r2SCAN meta-GGA gives Sr4As2Se (space group I-42d) a cell volume per atom of 30.1 A^3/atom.
r2SCAN meta-GGA gives grossular garnet Ca3Al2Si3O12 a magnetic moment per atom of 0.00 μ_B/atom.